Computed values

## GaAl3O6 (space group R-3), 12% unlike-species pairs, R-3 ordering
MACE-MPA-0 (machine-learned potential) results
ΔE_f: -2.9 eV atom⁻¹

## Ta2O5 (space group Pmmn)
PBE results
ΔE_f: -2.8 eV atom⁻¹
measured: Ta2O5 (phase not stated): formation enthalpy -486 kcal/mol (298 K)

## Zn5C2Te (space group P-62m)
MACE-MPA-0+D3(BJ) (machine-learned potential) results
ΔE_f: 0.4 eV atom⁻¹

## B2 NiMn
PBE results
ΔE_f: 0.0 eV atom⁻¹